Calculations on SrScPt (P4/nmm) with r²SCAN yield an energy of formation of -0.89 eV/atom.